At the r2SCAN meta-GGA level, an O atom (bonded to 1 In, 1 Ga and 1 Zn; 3.10 Å from the defect) at an O vacancy (charge 0; the missing O was bonded to 1 In and 2 Ga; nearest metals Ga at 1.9 Å, In at 2.2 Å, Ga at 3.0 Å, In at 3.0 Å and Zn at 3.5 Å) in InGaZnO<sub>4</sub> with an amorphous structure (remark: such values missed their lab check; a learned potential made the glass; includes a lasting rearrangement of the glass) shows a quadrupole coupling C_Q of ¹⁷O of 5.24 MHz and a field-gradient asymmetry η of 0.26.